First-principles data

alpha-quartz SiO2, tin–hydrogen complex (Sn_Si–H_i), charge -1, atom: O with 1 H at 0.99 Å and 1 Si at 1.58 Å, 1.0 Å from the defect / r2SCAN meta-GGA / QTAIM atomic charge of O in the ground state -1.52 e / O Bader charge variation ΔQ with respect to the perfect lattice 0.10 e
bare α-Al2O3(0001), surface O atom (bonded to 3 Al, and to Hf of the adsorbate; level with the adsorbate-free surface's top heavy atom; one of 3 alike) beside intact adsorbed Hf(NEtMe)4, coverage 0.73 per nm² / r2SCAN on r2SCAN+rVV10 geometries / atoms-in-molecules (AIM) charge on O in the ground state -1.62 e / Bader charge of O with the core hole (hole charge included) -0.94 e / range of initial-state O 1s core-level shifts among like atoms (max − min) 0.08 eV
baddeleyite-type HfO2, lanthanum incorporated on the hafnium sublattice, q = -1 / r2SCAN meta-GGA / Bader atomic charge at a single O site (distance to defect centre: 2.2 Å) -1.29 e / average Bader charge of 2 O atoms 2.3 Å from the defect center -1.31 e / mean net Bader charge of 3 oxygen atoms located 2.4 Å from the center of the defect (algebraically lower of 2 site types there) -1.35 e / net Bader charge of one oxygen atom located 2.4 Å from the center of the defect, for the higher-valued of 2 kinds of site there -1.29 e / Bader atomic charge at a single Hf site (distance to defect centre: 3.4 Å) 2.63 e / average Bader charge of 5 Hf atoms 3.5 Å from the defect center 2.64 e